| crystal | system | theory | remark | zinc-67 quadrupolar coupling C_Q [MHz] | asymmetry parameter η of the electric field gradient tensor |
|---|---|---|---|---|---|
| amorphous In-Ga-Zn oxide (In:Ga:Zn = 5:1:6) | Zn atom (bonded to 4 O; 3.17 Å from the defect) at interstitial H (charge -1; as H on metal; nearest metals In at 1.9 Å, In at 2.1 Å, Zn at 2.7 Å, Zn at 2.9 Å and In at 3.1 Å) | DFT-r2SCAN | such values missed their lab check; a learned potential made the glass; usually not the lowest form at this charge | 19.1 | 0.67 |